First-principles data

| Crystal | Space group | Case | Functional | Remark | net unpaired spin on all chromium atoms combined [electrons] | net unpaired spin on all oxygen atoms combined [electrons] | net unpaired spin on all strontium atoms combined [electrons] | net unpaired spin on all titanium atoms combined [electrons] |
|---|---|---|---|---|---|---|---|---|
| tetragonal TiSrO₃ | I4/mcm | Cr atom occupying a Ti lattice site (CrTi), Q = 0, S = 1, ~C1 | HSE | some of the distortion may be the host's own | 1.93 | 0.04 | 0.01 | 0.02 |